## SnSSe (P63mc), nanosheet, thickness of 2 layers
rev-vdW-DF2 results
remark: doubtful
electron affinity (EA): 5.92 eV